Calculated properties

diamond cubic Si (Fd-3m), Pt on Si's site next to Se on Si's site, in its lowest form at each charge by DD-r²SCAN → relaxation volume for q = +2, E$_{F}$ at the VBM 2.8 Å3, defect relaxation volume in charge state +2 at E$_{F}$ = E$_{CBM}$ -2.7 Å3, dΔE_f/dε for (001) in-plane biaxial strain (positive in tension), q = +2, ε$_{F}$ = 0 at the VBM -22 meV/%, minimum ∂E$_{form}$/∂ε over orientations, uniaxial tension along [110] with lateral relaxation, charge state +2, Fermi level at E$_{v}$ -73 meV/%, max. dE_f/dε over orientations (uniaxial stress ∥ [110], tensile ε > 0, q = +2, E$_{F}$ = E$_{VBM}$) 52 meV/%
alpha-aluminum oxide, nearest-neighbor N$_\text{O}$–Zr$_\text{Al}$ pair, global-minimum configuration found for each charge state by DFT-r2SCAN (remark: not checked against measurements) → relaxation volume for q = -1, E$_{F}$ at the VBM 15.1 Å3, defect relaxation volume in charge state -1 at E$_{F}$ = E$_{CBM}$ 7.2 Å3
4H-silicon carbide (P6$_{3}$mc), nearest-neighbor As$_\text{Si}$–Cl$_\text{C}$ pair, global-minimum configuration found for each charge state by DFT-HSE06 (remark: not checked against measurements) → V$_{rel}$ (q = 0) 16.7 Å3, formation energy sensitivity to equibiaxial tensile strain in the (001) plane for the defect with charge 0, ∂E$_{form}$/∂ε -422 meV/%, minimum ∂E$_{form}$/∂ε over orientations, uniaxial tension along [100] with lateral relaxation, charge state 0 -184 meV/%, dE_f/dε for uniaxial stress ∥ [100] (ε > 0 in tension, q = 0, max. over orientations) -134 meV/%
ZnO (zinc oxide), nearest-neighbor Al$_\text{Zn}$–Cu$_\text{Zn}$ pair, global-minimum configuration found for each charge state by DFT-r2SCAN (remark: not checked against measurements) → relaxation volume for q = +1, E$_{F}$ at the VBM -1.8 Å3, defect relaxation volume in charge state +1 at E$_{F}$ = E$_{CBM}$ -0.2 Å3, dΔE_f/dε for (001) in-plane biaxial strain (positive in tension), q = +1, ε$_{F}$ = 0 at the VBM 21 meV/%, minimum ∂E$_{form}$/∂ε over orientations, uniaxial tension along [100] with lateral relaxation, charge state +1, Fermi level at E$_{v}$ 1 meV/%, max. dE_f/dε over orientations (uniaxial stress ∥ [100], tensile ε > 0, q = +1, E$_{F}$ = E$_{VBM}$) 14 meV/%
GaN (gallium nitride), nearest-neighbor B$_\text{Ga}$–Ga$_\text{i}$ pair, global-minimum configuration found for each charge state by DFT-r2SCAN (remark: not checked against measurements) → relaxation volume for q = +1, E$_{F}$ at the VBM 14.3 Å3, defect relaxation volume in charge state +1 at E$_{F}$ = E$_{CBM}$ 20.0 Å3, dΔE_f/dε for (001) in-plane biaxial strain (positive in tension), q = +1, ε$_{F}$ = 0 at the VBM -343 meV/%, minimum ∂E$_{form}$/∂ε over orientations, uniaxial tension along [100] with lateral relaxation, charge state +1, Fermi level at E$_{v}$ -145 meV/%, max. dE_f/dε over orientations (uniaxial stress ∥ [100], tensile ε > 0, q = +1, E$_{F}$ = E$_{VBM}$) -57 meV/%
monoclinic hafnia (P2$_{1}$/c), nearest-neighbor Si$_\text{Hf}$–Si$_\text{Hf}$ pair, global-minimum configuration found for each charge state by DD-r²SCAN (remark: not checked against measurements) → relaxation volume for q = +1, E$_{F}$ at the VBM -2.0 Å3, defect relaxation volume in charge state +1 at E$_{F}$ = E$_{CBM}$ -0.8 Å3
alpha-titanium, nearest-neighbor Pd$_\text{Ti}$–Va$_\text{Ti}$ pair, in the energetically most favorable arrangement on its migration route by DFT-PBEsol (remark: a rival form or path lies close; this method missed its lab check) → Ω$_{rel}$ -10.8 Å3
rhombohedral perovskite LAO, Zn$_\text{i}$, in the energetically most favorable arrangement on its migration route by DFT-r2SCAN (remark: rough, as the host's stress is far from linear; not checked against measurements) → relaxation volume for q = +2, E$_{F}$ at the VBM 17.6 Å3, defect relaxation volume in charge state +2 at E$_{F}$ = E$_{CBM}$ 15.7 Å3
c-boron nitride, nearest-neighbor Be$_\text{B}$–C$_\text{N}$ pair, global-minimum configuration found for each charge state by DFT-HSE06 (remark: not checked against measurements) → relaxation volume for q = -1, E$_{F}$ at the VBM 4.8 Å3, defect relaxation volume in charge state -1 at E$_{F}$ = E$_{CBM}$ 4.2 Å3, dΔE_f/dε for (001) in-plane biaxial strain (positive in tension), q = -1, ε$_{F}$ = 0 at the VBM -187 meV/%, minimum ∂E$_{form}$/∂ε over orientations, uniaxial tension along [110] with lateral relaxation, charge state -1, Fermi level at E$_{v}$ -117 meV/%, max. dE_f/dε over orientations (uniaxial stress ∥ [110], tensile ε > 0, q = -1, E$_{F}$ = E$_{VBM}$) -73 meV/%
α-quartz SiO2 (P3221), C on Si's site next to interstitial Na, in its lowest form at each charge by DFT-HSE06 (remark: not checked against measurements) → V$_{rel}$ (q = 0) 6.9 Å3
Ag (silver), nearest-neighbor Zn$_\text{Ag}$–Va$_\text{Ag}$ pair, in the energetically most favorable arrangement on its migration route by DFT-r2SCAN (remark: a rival form or path lies close; the same calculation in PBEsol missed its lab check) → Ω$_{rel}$ -8.9 Å3
Ni (nickel) (Fm-3m), P$_\text{i}$ diffusion, ferromagnetic, highest transition state on the 3D diffusion path, P with 6 Ni neighbors by RPBE (remark: rough, from a coarse k-mesh) → Ω$_{rel}$ 19.6 Å3
beta-gallium(III) oxide (C2/m), nearest-neighbor Ca$_\text{Ga}$–Li$_\text{Ga}$ pair, global-minimum configuration found for each charge state by DFT-HSE06 (remark: not checked against measurements) → relaxation volume for q = -1, E$_{F}$ at the VBM 11.9 Å3, defect relaxation volume in charge state -1 at E$_{F}$ = E$_{CBM}$ 4.5 Å3, dΔE_f/dε for (001) in-plane biaxial strain (positive in tension), q = -1, ε$_{F}$ = 0 at the VBM -284 meV/%, strain sensitivity of the charged-state formation energy at the VBM, q = -1, uniaxial tensile stress along [100], signed per unit tensile strain -90 meV/%
zinc-blende GaAs (F-43m), Sb on Ga's site, in its lowest form at each charge by DD-r²SCAN → relaxation volume for q = +2, E$_{F}$ at the VBM 16.3 Å3, defect relaxation volume in charge state +2 at E$_{F}$ = E$_{CBM}$ 52.8 Å3, dΔE_f/dε for (001) in-plane biaxial strain (positive in tension), q = +2, ε$_{F}$ = 0 at the VBM -87 meV/%, strain sensitivity of the charged-state formation energy at the VBM, q = +2, uniaxial tensile stress along [110], signed per unit tensile strain -43 meV/%
cubic Y2O3 (Ia-3), Al on Y's site next to N on O's site, in its lowest form at each charge by DFT-HSE06 (remark: not checked against measurements) → V$_{rel}$ (q = 0) -10.0 Å3
CdTe (cadmium telluride), nearest-neighbor P$_\text{Te}$–Va$_\text{Te}$ pair, global-minimum configuration found for each charge state by DFT-r2SCAN (remark: not checked against measurements) → relaxation volume for q = +1, E$_{F}$ at the VBM 8.9 Å3, defect relaxation volume in charge state +1 at E$_{F}$ = E$_{CBM}$ 21.7 Å3, lower bound over defect orientations of the formation energy change per unit tensile biaxial strain in the (001) plane, charge +1, Fermi level at VBM -20 meV/%, maximum dE_f/dε over defect orientations for biaxial tensile strain in the (001) plane, q = +1, E$_{F}$ at the VBM -12 meV/%, minimum ∂E$_{form}$/∂ε over orientations, uniaxial tension along [110] with lateral relaxation, charge state +1, Fermi level at E$_{v}$ -13 meV/%, max. dE_f/dε over orientations (uniaxial stress ∥ [110], tensile ε > 0, q = +1, E$_{F}$ = E$_{VBM}$) -6 meV/%